Calculations on orthorhombic K3 S4 Sb1 (Cmc21) (+2% biaxial strain in the (001) plane, other dimensions held) with LDA yield a theoretical energy band gap of 1.91 eV. Calculations on an ultrathin sheet of Pt1 S1 Te3 Ti1 (+1.5% biaxial strain in its plane) with r2SCAN+rVV10 yield a theoretical energy band gap of 0.00 eV.